DFT results

compound  symmetry  functional  result
ZnAlCrS4  Imma, orthorhombic  r2SCAN meta-GGA  rms vibrational amplitude of zinc along a single axis at T = 298 K 0.088 Å; rms vibrational amplitude of aluminum along a single axis at T = 298 K 0.083 Å; rms vibrational amplitude of chromium along a single axis at T = 298 K 0.072 Å; rms vibrational amplitude of sulfur along a single axis at T = 298 K 0.076 Å
Bi4Te5Se  C2/m, monoclinic  HSE06 + spin-orbit coupling  carrier concentration n = p in the undoped material at room temperature 1.4e+20 per cm³; carrier concentration n = p in the undoped material at 600 K 1.9e+20 per cm³; carrier concentration n = p in the undoped material at 900 K 2.6e+20 per cm³